Within SevenNet-0 (machine-learned potential), Ni$_2$PtFe [Pmm2, No. 25] is found to have a frequency of the lowest Γ-point optical mode (negative values denote imaginary frequencies) of 83.26 1/cm.
Within SevenNet-0 (machine-learned potential), Sc$_2$H$_3$P$_3$O$_9$ [P6$_3$/m, No. 176] (+1.2% biaxial strain in the (0001) plane) is found to have a frequency of the lowest Γ-point optical mode (negative values denote imaginary frequencies) of 75.15 1/cm.